| Crystal | Space group | Functional | Result |
|---|---|---|---|
| TbCuOSe | P4/nmm | DFT (r2SCAN) | K_0 92 GPa |
| Gd6C3Cl5 | C2/m | DFT (r2SCAN) | fraction of the positive contribution to thermal expansion canceled by modes with negative Grüneisen parameters at 300 K (r2SCAN) 0.00 %; mean linear thermal expansion coefficient at 300 K within the full quasi-harmonic approximation (r2SCAN) 12.8 ppm/K; Young's modulus times the square of the r2SCAN mean linear thermal expansion coefficient at 300 K 11.7 J/(m³ K²) |
| Bi2CuSe3Cl | C2/m | r2SCAN+rVV10 | K_0 41 GPa |
| lithium calcium germanate | I-42m | hybrid DFT (HSE06) | computed band-gap energy 6.22 eV |
| CaMg3O4 | Imm2 | DFT (r2SCAN) | magnetization M 0.00 Bohr magnetons per atom |
| Ta6C3N | R3 | vdW-DF-cx | magnetization M 0.00 Bohr magnetons per atom |
| LaCo6Si4 | P-6m2 | DFT (r2SCAN) | formation energy per atom -0.43 eV atom⁻¹ |
| Ba2LaRuO6 | C2/m | PBEsol, on the structure from r2SCAN | electronic part of the relative permittivity from the PBEsol functional 7.57 |